Simulation summary

formula, space group, case, functional, result
Sn₆Ni₅Mg₄, "Cm, monoclinic", "neutral vacant Mg site (site 4 of 4), 45-atom cell, from the pure elements", DFT (PBEsol), ΔEf 2.15 eV
Ta₃Ti₅C₄, "Cm, monoclinic", "B replacing C (next to 2 Ta and 4 Ti), 1 in 8", MACE-MPA-0 (machine-learned potential), substitution energy 1.06 eV
IrCs₂OCl₅, "Cmcm, orthorhombic", "(001) slab, 8.6 Å film", HISS, theoretical band gap 3.45 eV
InZnScMg, "F4̄3m, cubic", "Au replacing Mg, 1 in 8", r2SCAN meta-GGA, substitution energy -0.11 eV